At the mBEEF level, orthorhombic lithium manganese bromide (Li2MnBr4) [Amm2, orthorhombic] shows a net spin moment of the cell of 20 μB and a largest spin moment on one atom of 4.563 μB.

At the vdW-DF2 level, a neutral Y vacancy in cubic YPo [Fm-3m, cubic] (32-site supercell, μ_Y at the Y-rich limit) (remark: doubtful: it includes the strain energy of another functional's geometry) shows a formation energy of -1.07 eV.

At the r2SCAN+SOC level, a Ni-on-Au substitution (4-fold site) in tetragonal indium gold germanide (InAu7Ge2) [I4/mmm, tetragonal] (dopant: Ni, 7.14%) shows a density of states within about 0.4 eV of the Fermi level of 0.379 states/eV per atom.

At the WC level, the (110) surface plane of tetragonal MgLa3Al2 intermetallic [P4/mmm, tetragonal] (5.3 Å thick film) shows a work function of 1.94 eV.